Calculated properties

formula	space group	theory	remark	result
K$_{3}$NaIrO$_{6}$	R$\bar{3}$c	r2SCAN	-	Ir–O nearest-neighbor distance 1.87 Å; Na–O nearest-neighbor distance 2.38 Å; K–O nearest-neighbor distance 2.71 Å
InS	Immm	r2SCAN+rVV10	-	electron density-of-states effective mass 0.52 m_0; effective conduction band density of states (300 K) 9.3e+18 per cm³; spacing of the two lowest CBs 1.67 eV; m$_{h}$* 0.50 m_0; hole DOS effective mass 3.5 m_0; 300 K effective density of valence-band states N$_{V}$ 1.6e+20 per cm³
K$_{2}$Ni(CO$_{3}$)$_{2}$·4H$_{2}$O	P2$_{1}$/c	r2SCAN+U+rVV10 shifted to the HSE06 gap	-	refractive index at 589 nm for light polarized almost perpendicular to the bc plane 1.53; refractive index n$_{b}$ at 589 nm 1.56; refractive index n for 589 nm light polarised at 7° to the c axis 1.60
CaFeInO$_{4}$	Cmcm	HSE06	-	largest absolute integrated magnetization in any Fe atomic sphere 3.80 μ_B; largest absolute integrated magnetization in any O atomic sphere 0.16 μ_B
Y2AuAl	Amm2	r2SCAN	-	electric field gradient V$_{zz}$ at Al 2.06 ×10²¹ V/m²; asymmetry parameter of the electric field gradient at Al 0.31; Al quadrupolar coupling magnitude 7.29 MHz; highest-frequency Al NQR line 2.15 MHz
Ni$_{2}$RhAl$_{3}$	P4/mmm	r2SCAN	-	bare plasma frequency ω$_{pl}$ 5.67 eV; √⟨v_F²⟩ 6.37 ×10⁵ m/s; product of resistivity and mean free path 10.3 ×10⁻¹⁶ Ω m²; minimum plasma frequency 5.63 eV; maximum plasma frequency 5.69 eV; ρ$_{0λ}$ along the best axis 9.91 ×10⁻¹⁶ Ω m²
Si2C2H3Cl5	P-1	r2SCAN+rVV10	-	electron effective mass along an axis tilted 21 degrees from [1$\bar{1}$1] 0.79 m_0; electron effective mass along an axis tilted 21 degrees from [110] 1.3 m_0; electron effective mass along an axis tilted 19 degrees from [011] 1.7 m_0
PdGa$_{2}$Al$_{8}$	C2/m	r2SCAN	-	ρλ product along the least favorable axis 9.87 ×10⁻¹⁶ Ω m²
YRhZn	Pnma	r2SCAN	-	stiffness coefficient c$_{11}$ 154 GPa; stiffness coefficient c$_{12}$ 89.6 GPa; stiffness coefficient c$_{13}$ 73.3 GPa; stiffness coefficient c$_{22}$ 134 GPa; stiffness coefficient c$_{23}$ 107 GPa; stiffness coefficient c$_{33}$ 161 GPa
Zr$_{2}$Rh$_{3}$Sn$_{2}$	R3m	r2SCAN	-	density of states at the Fermi energy 0.51 per eV per atom
La$_{4}$SiSb	C2/c	r2SCAN	-	mass density 6.20 g/cm3
Cu$_{3}$Ga	Imm2	r2SCAN	-	average atomic basin volume of copper from Bader analysis 12.0 Å^3; average atomic basin volume of gallium from Bader analysis 12.9 Å^3
Mg$_{2}$NbNi$_{3}$Sb$_{3}$	Cc	r2SCAN	-	computed lowest direct energy gap with spin–orbit effects 0.52 eV
Sr$_{3}$FeRhO$_{7}$	I4mm	r2SCAN+U	-	electric field gradient V$_{zz}$ at Fe -0.81 ×10²¹ V/m²; asymmetry parameter of the electric field gradient at Fe 0.00; electric field gradient V$_{zz}$ at Rh -6.95 ×10²¹ V/m²; asymmetry parameter of the electric field gradient at Rh 0.00
Mn$_{5}$SnCl$_{12}$	C2/m	r2SCAN+U+rVV10	-	Mn–Cl nearest-neighbor distance 2.54 Å; Sn–Cl nearest-neighbor distance 2.81 Å
Na4VO4	P-1	HSE06	-	largest absolute integrated magnetization in any V atomic sphere 0.71 μ_B
Fe2P2O7	C2/m	HSE06	-	computed min. direct gap 4.06 eV
VO$_{2}$	P1	r2SCAN+U	-	electron density-of-states effective mass 3.8 m_0; effective conduction band density of states (300 K) 1.9e+20 per cm³; energy of the next same-spin conduction band above the lowest conduction band 0.17 eV; separation between E$_{c}$↑ and E$_{c}$↓ 0.93 eV; m$_{h}$* 7.5 m_0; hole DOS effective mass 5.8 m_0
Gd$_{4}$O$_{4}$Se$_{3}$	Amm2	r2SCAN	-	electron density-of-states effective mass 0.45 m_0; effective conduction band density of states (300 K) 7.5e+18 per cm³; energy of the next same-spin conduction band above the lowest conduction band 1.07 eV; separation between E$_{c}$↑ and E$_{c}$↓ 0.08 eV; m$_{h}$* 0.69 m_0; hole DOS effective mass 1.0 m_0
Sc$_{2}$BiSe	R$\bar{3}$m	r2SCAN	-	imaginary part of the interband dielectric function at 3 eV 11; imaginary part of the interband dielectric function at 5 eV 8.9
Mg$_{5}$CuZn	P4/mmm	r2SCAN	-	average Bader charge of Mg 1.36 e; average Bader charge of Cu -4.00 e; average Bader charge of Zn -2.81 e
Li$_{4}$BaAs$_{2}$	R$\bar{3}$m	r2SCAN	-	formation enthalpy -0.99 eV atom⁻¹
RbErBeF$_{6}$	P2$_{1}$/m	HSE06	4f levels left out	computed band gap E$_{g}$ 9.90 eV
Sn3Te3Se	P21/m	r2SCAN+rVV10	-	DOS at E$_{F}$ with SOC 0.38 per eV per atom
CePdGe	Pnma	r2SCAN	-	Pd–Ge nearest-neighbor distance 2.58 Å; Ce–Pd nearest-neighbor distance 3.02 Å; Ce–Ge nearest-neighbor distance 3.06 Å
BaMgP2	Cm	r2SCAN+rVV10	-	d$_{NN}$(P–P) 2.33 Å; Mg–P nearest-neighbor distance 2.55 Å; Ba–P nearest-neighbor distance 3.14 Å
CdGaON	Pca2$_{1}$	r2SCAN shifted to the HSE06 gap	-	computed optical absorption onset relative to E$_{g}$ 0.02 eV; photon energy at which the direct absorption coefficient reaches 10 μm⁻¹ 2.73 eV; direct contribution to the absorption coefficient at 589 nm 5.1 per μm; ideal solar conversion efficiency of a 0.5 micron thick PV cell without phonon-assisted absorption 28.7 %
CuSbSe	Pnma	r2SCAN	-	average atomic basin volume of copper from Bader analysis 16.1 Å^3; average atomic basin volume of antimony from Bader analysis 30.1 Å^3; average atomic basin volume of selenium from Bader analysis 28.3 Å^3
Mg$_{6}$AgIn$_{2}$	P$\bar{6}$2m	r2SCAN	-	imaginary part of the interband dielectric function at 3 eV 7.2; imaginary part of the interband dielectric function at 5 eV 1.4
Ba(NO$_{3}$)Cl	Pnma	r2SCAN shifted to the HSE06 gap	-	photon energy at which the direct absorption coefficient reaches 1 μm⁻¹ 5.06 eV; computed optical absorption onset relative to E$_{g}$ 0.17 eV; photon energy at which the direct absorption coefficient reaches 10 μm⁻¹ 5.30 eV; direct contribution to the absorption coefficient at 589 nm 0.00 per μm; ideal solar conversion efficiency of a 0.5 micron thick PV cell without phonon-assisted absorption 0.0 %
Sr2SnSe3F2	Pnma	r2SCAN	-	number of 2p electrons per fluorine atom in filled states 5.8; occupied F 2p band centre relative to the VBM -4.32 eV
HfPSe	Immm	r2SCAN	-	solar absorptance of an opaque sample 60 %; luminous transmittance T$_{lum}$ for a 10 nm thin film 38 %; width of the energy range where the principal components of Re ε differ in sign 0.00 eV; average interband contribution to Im(ε) in the 800–2500 nm range 11